At the r2SCAN meta-GGA level, the Mg_{Zn} defect in ZnO (zinc oxide) shows a Bader charge of the Mg atom (defect charge 0) of 1.74 e. At the r2SCAN meta-GGA level, Ni (nickel) (#225) ((111)[11-2] shear loading, all other σ_ij = 0) shows a true shear stress (at 1.4% shear strain) of 1.19 GPa, a true shear stress (at 3.5% shear strain) of 2.73 GPa, a true shear stress (at 7% shear strain) of 4.71 GPa, a true shear stress (at 10.5% shear strain) of 5.98 GPa, a true shear stress (at 12.2% shear strain) of 6.28 GPa and a true shear stress (at 14% shear strain) of 6.36 GPa. According to a collision-limit estimate on r²SCAN-D4//PBE0-D3(BJ), the gas-phase reaction Pb(OH)2 → Pb(OH) + OH (remark: not checked against measurements) has a log10 of an upper bound on the high-pressure rate constant in s⁻¹ (200 °C) of -18.5, a log10 of an upper bound on the high-pressure rate constant in s⁻¹ (300 °C) of -12.3 and a log10 of an upper bound on the high-pressure rate constant in s⁻¹ (400 °C) of -7.9. At the optB88-vdW//rev-vdW-DF2 level, the reaction Al(acac)I2* → Al(acac)I* + I* on Al-terminated θ-CuAl2(001) (acac: acetylacetonate) (remark: the same calculation in rev-vdW-DF2 missed its lab check; an adsorbate has partly split) shows an activation barrier from the adsorbed reactant of 0.10 eV. At the r²SCAN-D4//ωB97X-D3(BJ) level, the gas-phase dissociative ionization e⁻ + SiHF2Br → SiHF2⁺ + Br + 2 e⁻ (remark: not checked against measurements) shows a thermochemical threshold energy at 0 K of 12.70 eV. At the ωB97M-V without VV10//ωB97X-D3(BJ) level, gaseous Hdmpd (name: 2,4-dimethyl-1,3-pentadiene) shows a dipole moment of 0.52 D and a mean static electronic polarizability of 13.6 Å³. According to ωB97X-D3(BJ), gaseous TiF(NH2)⁻ (doublet, anion of: amidofluorotitanium) has a Hirshfeld charge on the Ti atom of -0.29 e, a Hirshfeld charge on the F atom of -0.37 e, a Hirshfeld charge on the amido ligand of -0.34 e, a Hirshfeld spin population on the Ti atom of 1.02, a Hirshfeld spin population on the F atom of 0.00 and a Hirshfeld spin population on the amido ligand of -0.02. According to HISS, O-site Cl in amorphous In-Zn mixed oxide ([In]:[Zn] = 1:3) (O site originally coordinated by three In (2.08, 2.11, 2.35 Å) and one Zn (2.15 Å)) (remark: a learned potential made the glass; not checked against measurements; one site in one model) has a reaction energy of filling the O vacancy (negative if favourable) (from ½Cl2, charge 0 when empty and +1 when filled, Fermi level at the conduction band minimum) of -1.30 eV and a reaction energy of filling the O vacancy (negative if favourable) (from ½Cl2, charge +2 when empty and +1 when filled, Fermi level at the conduction band minimum) of -1.40 eV. At the B2GP-PLYP-D3(BJ)//ωB97X-D3(BJ) level, the gas-phase dissociative electron attachment e⁻ + RuCp(SiH3)(CO) → RuCp(SiH3)⁻ + CO (remark: not checked against measurements; a ground state's spin is unsure; spin-contaminated) shows a thermochemical threshold energy at 0 K of 2.20 eV. At the transition-state theory on r²SCAN+rVV10 level, the reaction O-H* + MoCl5 → O-MoCl4* + HCl at a full inhibitor layer of butylphosphonic acid (bound by BuPO3H2 + OH* → PC4H10O3* + H2O; 5.4 per nm²) on a-Al2O3 with an OH site density of 7.2 sites/nm² (1.11 nm² surface unit cell, gas-phase pressure of 10 Pa) (remark: not checked against measurements; from a constrained structure, not a true saddle; one patch of a glass that a learned potential made; the reference layer relaxed to a lower form; the slab has a lower form; with estimated vibrations) shows a log10 of the prefactor of the reaction from the adsorbed state in s⁻¹ (400 °C) of 10.3 and a log10 of the rate constant of the reaction from the adsorbed state in s⁻¹ (400 °C) of -60.0. According to rev-vdW-DF2, the reaction SiH4* → SiH3* + H* on Si-terminated tetragonal MoSi2(112) precovered with 7.3 O per nm² (1.24 nm² cell) (remark: this method missed its lab check on clean surfaces' barriers; the layer has a lower arrangement that the search missed; the surface itself rearranges; counts from the reactant's rearranged layer; may include a further rebuilding of the surface; it binds differently on the clean surface) has an energy of the transition state less that on the clean surface, both relative to the gas of 0.16 eV. According to LAK on r²SCAN geometries, an O atom (neighbours Zn at 1.96 Å (which has 4 O), Zn at 2.01 Å (4 O), In at 2.09 Å (4 O), In at 2.35 Å (5 O); 2.66 Å from the defect) at an O vacancy (charge +1; the missing O was bonded to 2 In and 2 Zn; nearest metals In at 2.0 Å, Zn at 2.1 Å, In at 2.2 Å, Zn at 2.9 Å and Zn at 3.5 Å) in amorphous In-Zn oxide (In:Zn = 1:2) (remark: a learned potential made the glass; it may ionize in a larger cell; this form is never the stable one in HSE06) has a net s spin on the atom (in its PAW sphere) of 0.006 electrons and a net p spin on the atom (in its PAW sphere) of 0.042 electrons. At the r²SCAN+rVV10 level, a Si atom (in H7NSi3; bonded to 2 H and N, and to Co of the surface; one of 2 alike) of reacted trisilylamine (split into H7NSi3 (on Co and Si), H (on Co) and H (on Co and Si)) on clean Si-Co-Si trilayer-terminated CoSi2(111) (0.91 nm⁻² coverage) (remark: other products may be lower) shows a bond length Si-H of 1.49 Å, a bond length Si-N of 1.86 Å, a bond length Si-Co (to the surface) of 2.26 Å and a height above the adsorbate-free surface's top heavy atom of 1.7 Å. At the optB88-vdW//r²SCAN+rVV10 level, the reaction Si-H* + MoOF4 → Si-F* + MoHOF3 on dimerized Si(100)-(2×1) surface saturated with one H atom per dimer atom (in-plane cell area 1.18 nm²) (remark: not checked against measurements) shows a reaction energy (from the separated reactants to the adsorbed products) of -0.33 eV, a reaction energy (from the separated reactants to the separated products) of 0.17 eV and a desorption energy of the gaseous product of 0.50 eV. According to r2SCAN meta-GGA, silicon dangling bond backed by one germanium, one oxygen and one silicon atom near the interface of HfO2/SiO2 on Si0.5Ge0.5(001) strained to the silicon lattice (0.7 Å into the Si0.5Ge0.5 from interface 1, the upper (001) face of Si0.5Ge0.5 against SiO2, total charge 0, reaction: Si• + HF → Si-F + H) (remark: one path at one site in one model; the released atom ends up bonded, not free; not checked against measurements) has an energy of the initial state relative to the neutral dangling bond alone and HF in the gas of -0.21 eV, an energy of the transition state relative to the neutral dangling bond alone and HF in the gas of 0.79 eV, an energy of the final state relative to the neutral dangling bond alone and HF in the gas of -0.94 eV and a reaction energy from separated reactants to separated products of -0.14 eV. According to r2SCAN meta-GGA, an O atom (bonded to 1 In and 2 Zn; to 2 In and 2 Zn without the defect; 2.57 Å from the defect) at an O vacancy (charge 0; the missing O was bonded to 3 In and 1 Zn; nearest metals Zn at 1.5 Å, In at 2.0 Å, In at 2.4 Å, In at 2.7 Å and In at 3.4 Å) in a-In–Ga–Zn–O with cation ratio In:Ga:Zn = 3:1:2 (remark: such values missed their lab check; a learned potential made the glass; includes a lasting rearrangement of the glass) has a quadrupole coupling C_Q of ¹⁷O of -3.77 MHz and a field-gradient asymmetry η of 0.88. According to r2SCAN meta-GGA, B solute at the Σ3 (111)[1-10] STGB in fcc Ir (Γ = 1/0.77 atoms/nm²) (remark: only its sign was checked against measurements) has a Rice-Wang change in the work of separation per solute atom (negative if embrittling) (solute left where the cleavage finds it) of -0.53 eV and a change in the work of separation per area (solute left where the cleavage finds it) of -0.11 J/m². At the PBEsol + Boltzmann transport with a constant mean free path level, D022 Ni3V (relaxed using the r2SCAN functional) (remark: not checked against measurements) shows a transverse orbital magnetoresistance Δρ/ρ (averaged over three axes, with field times mean free path at 100 T nm) of 0.24 %, a transverse orbital magnetoresistance Δρ/ρ (averaged over three axes, with field times mean free path at 1000 T nm) of 13 %, a longitudinal orbital magnetoresistance Δρ/ρ (averaged over three axes, with field times mean free path at 100 T nm) of 0.16 % and a longitudinal orbital magnetoresistance Δρ/ρ (averaged over three axes, with field times mean free path at 1000 T nm) of 11 %. According to PBE0-D3(BJ), gaseous BH(NMe2)2 has a dipole moment of 1.07 D, a HOMO energy of -5.86 eV, a calculated HOMO-LUMO gap of 5.67 eV, a zero-point energy of 472.2 kJ/mol, a standard entropy at 298 K of 385 J/(mol K) and a harmonic wavenumber of the strongest infrared band of 1584 cm-1. At the HSE06 hybrid DFT level, the As_{i} defect in tetragonal perovskite lead titanate (atoms exchanged with reservoirs of the pure elements) (remark: a lower state may be missing; an unsure finite-size correction; not checked against measurements) shows a formation energy with Fermi level at valence band top (charge +5) of -3.38 eV. At the ωB97M-V/SMD//B3LYP-D4 level, the first intermediate in the aqueous cleavage of the Si-O bond of SiF3-OPO(OH)2 (a cluster model of phosphosilicate glass) by HF with H3O⁺ (3 further explicit waters, etchant at 1 mol/L, its parts already together, associative path; at this point: adduct) shows a Si-O Wiberg bond order (bond to the leaving group) of 0.62, an intrinsic atomic orbital charge on the central Si of 2.07 e and an intrinsic atomic orbital charge on the leaving O of -0.97 e. At the r2SCAN meta-GGA level, an O atom (bonded to 1 In and 3 Ga; to 1 In and 2 Ga without the defect; 3.09 Å from the defect) at an O vacancy (charge 0; the missing O was bonded to 2 In and 2 Ga; nearest metals Ga at 1.8 Å, In at 1.8 Å, Ga at 2.2 Å, In at 2.8 Å and Ga at 3.5 Å) in amorphous InGaO_x (In/Ga = 1/2) (remark: such values missed their lab check; a learned potential made the glass; includes a lasting rearrangement of the glass; the sign means little, as η is near 1) shows a quadrupole coupling C_Q of ¹⁷O of 2.70 MHz and a field-gradient asymmetry η of 0.92. According to ωB97M-V//ωB97X-D3(BJ), the breakup of the free negative ion IrO3⁻ into IrO2 and O⁻ fragments (remark: not checked against measurements) has a dissociation energy at 0 K of 5.96 eV. At the rev-vdW-DF2 level, SiF2I2 adsorbed on Si-terminated PtSi(011) (axes b < a < c) (remark: this method missed its lab check on binding energies) shows a harmonic free energy of adsorption at 10 Pa (200 °C) of 0.84 eV, a harmonic free energy of adsorption at 10 Pa (300 °C) of 1.10 eV and a harmonic free energy of adsorption at 10 Pa (400 °C) of 1.35 eV.